Simulation summary

rhombohedral Sc3IrO(10-10) (R-3c, #167), 5.3 Å film by DFT-PBEsol => density of electronic states g(E) within roughly 0.2 eV on either side of the Fermi level 0.858 states/eV per atom
trigonal Hf2ZrC2N(11-20) (P3m1, #156), 8.1 Å film by r2SCAN+SOC => density of electronic states g(E) within roughly 0.2 eV on either side of the Fermi level 0.224 states/eV per atom
tetragonal Mg4ZrAg5(1 1 0) (P4/mmm, #123), 9.0 Å film by DFT-PBEsol (remark: doubtful) => density of electronic states g(E) within roughly 0.2 eV on either side of the Fermi level 0.593 states/eV per atom
tetragonal Hf5CN4 (I4/mmm, #139) by DFT (LDA) => density of electronic states g(E) within roughly 0.2 eV on either side of the Fermi level 0.271 states/eV per atom
ZrAsS (Immm), (100) surface, 5.4 Å film by DFT-r2SCAN (remark: doubtful) => density of electronic states g(E) within roughly 0.2 eV on either side of the Fermi level 0.348 states/eV per atom
tetragonal Pd4Ag3(0 0 1) (I4/mmm, #139), 14.0 Å film by rev-vdW-DF2 => density of electronic states g(E) within roughly 0.2 eV on either side of the Fermi level 0.958 states/eV per atom
Nb4AuAlC2 (P-6m2), (11-20) surface, 6.2 Å film by DFT-HSE06 (remark: doubtful: the cells may differ in a second way, such as a distortion that only some of them made, so their differences needn't come from the stated change) => density of electronic states g(E) within roughly 0.2 eV on either side of the Fermi level 0.384 states/eV per atom
monoclinic Sc2PtSn(0 1 0) (P2_1/m, #11), 6.6 Å film by DFT-r2SCAN => density of electronic states g(E) within roughly 0.2 eV on either side of the Fermi level 0.517 states/eV per atom
tetragonal TaRuO4(1 0 0) (I4_1md, #109), 10.2 Å film by DFT-r2SCAN => density of electronic states g(E) within roughly 0.2 eV on either side of the Fermi level 0.199 states/eV per atom, spin polarization ratio near the Fermi energy -99.71 %, largest atomic spin magnetic moment 1.090 μB
trigonal MoCo3Si5(11-20) (P3m1, #156), 3.8 Å film by DFT-PBEsol => density of electronic states g(E) within roughly 0.2 eV on either side of the Fermi level 0.634 states/eV per atom
HfTaGaC (P-3m1) by r2SCAN+SOC => density of electronic states g(E) within roughly 0.2 eV on either side of the Fermi level 0.288 states/eV per atom
tetragonal NpAsS(1 0 0) (P4/nmm, #129), 7.6 Å film by DFT-PBEsol (remark: doubtful) => density of electronic states g(E) within roughly 0.2 eV on either side of the Fermi level 2.003 states/eV per atom
monoclinic Au2Ag8In(0 0 1) (C2/m, #12), 12.5 Å film by AM05 => density of electronic states g(E) within roughly 0.2 eV on either side of the Fermi level 0.266 states/eV per atom
cubic TaVRuAl(1 1 0) (F-43m, #216), 4.4 Å film by DFT-r2SCAN => density of electronic states g(E) within roughly 0.2 eV on either side of the Fermi level 0.777 states/eV per atom, spin polarization ratio near the Fermi energy 37.51 %, largest atomic spin magnetic moment 2.283 μB
tetragonal Au5Zn4Al(1 1 0) (P4/mmm, #123), 4.5 Å film by DFT-HSE06 => density of electronic states g(E) within roughly 0.2 eV on either side of the Fermi level 0.273 states/eV per atom
tetragonal VCr8(1 1 0) (I4/mmm, #139), 12.0 Å film by DFT (LDA) => density of electronic states g(E) within roughly 0.2 eV on either side of the Fermi level 0.810 states/eV per atom